Computed values

[DFT-HSE06] Cu2SBr (space group I-42d): calculated VBM–CBM gap = 0.00 eV
[DFT-r2SCAN] Ca3NiPd (space group P21/m): mass per unit volume = 3.81 g/cm3, decomposition energy ΔEd (compound minus competing phases) = 36 meV atom⁻¹, cohesive energy (E_coh) = 3.34 eV atom⁻¹, Fermi-level density of states = 0.50 per eV per atom